With HSE06, we obtain for an O vacancy with added N near the interface of amorphous SiO2 on amorphous InGaZnO4 (2.2 Å into the amorphous InGaZnO4 from interface 1) (remark: one site in one model; a metastable level; a nearby site is lower; a lower state of another sort isn't counted; includes a wider rearrangement of the stack; this method missed its lab check) a (+3/+2) charge transition level above the VBM of amorphous InGaZnO4 of 1.31 eV.